- bare Cu(111), full inhibitor layer of aniline (bound by aniline → C6H6N* + ½ H2), 1.48 nm² cell, 5.4 molecules per nm²: r²SCAN+rVV10 (remark: the full layer is unfavourable at 200 °C and 100 Pa) mean N-Cu bond length to the surface 2.04 Å, average total Bader charge of the largest chemisorbed fragment of a molecule -0.49 e, dipole moment change per cell with respect to the uninhibited surface (positive end outward = positive) 0.86 e Å